HSE06 predicts that the complex formed by a gallium substitutional on tin and a gallium substitutional on tin (Ga_Sn–Ga_Sn) in rutile SnO2 (No. 136) (remark: the host may rearrange around Ga_Sn–Ga_Sn(+1); shallow levels aren't counted) has a highest stable charge state of 1 e.
r2SCAN with HSE06 band edges predicts that a bromine substitutional on selenium (Br_Se) in CdBeSe2 (No. 33) (Wyckoff position 4a at (0.05, 0.6, 0.66), chemical potentials most favourable to the defect) (remark: further charges may be stable) has a defect formation energy at the valence band maximum (q = +1) of -0.96 eV and a defect formation energy at the valence band maximum (q = -1) of 4.35 eV.